We ran mBEEF on the (010) facet of MgY2F8 (C2/m, monoclinic) (10.5 Å thick film) and found that its calculated energy gap is 6.9 eV.